Simulation summary

* Ruddlesden–Popper Sr3Ti2O7 (I4/mmm), (101) surface, ending in half a plane of Sr over O, Sr and O: r²SCAN filled surface states above valence top 0.17 eV, tensile surface stress averaged over directions 1.2 N/m
* cubic SnGe<sub>7</sub> (P-43m), dilute-limit Zn incorporation: r²SCAN (remark: it replaces Sn; with a chemical potential of 0.0 eV for the replaced atom) heat of solution from its element 0.71 eV
* monoclinic MoLiRbO<sub>4</sub> (Cc), Rb<sub>i</sub>: r2SCAN with HSE06 band edges (remark: further charges may be stable) unpaired electrons (charge +1) 0.00, unpaired electrons (charge 0) 1
* orthorhombic Al<sub>2</sub>AuTi<sub>3</sub> (010) surface (Cmmm), top layer Ti, then Al: r²SCAN work function 4.02 eV
* monoclinic LaCO (C2/m), H<sub>i</sub>: DD-RSH-CAM transition level above valence band (+1/-1) 3.63 eV, transition level below conduction band (+1/-1) 1.88 eV
* WMoTe2Se2 (P-6m2), Nb on W's site: HSE06 transition level above valence band (0/-1) 0.07 eV, transition level below conduction band (0/-1) 0.98 eV
* monoclinic BiHoI<sub>6</sub> (C2): r2SCAN+rVV10 volume 42.7 Å³ per atom
* tetragonal Ti<sub>4</sub>Sr<sub>3</sub>BaO<sub>12</sub> (101) surface (P4/mmm), top layer a half-occupied layer of BaO, then TiO<sub>2</sub>, from the bulk band edges: HSE06 electron affinity 2.29 eV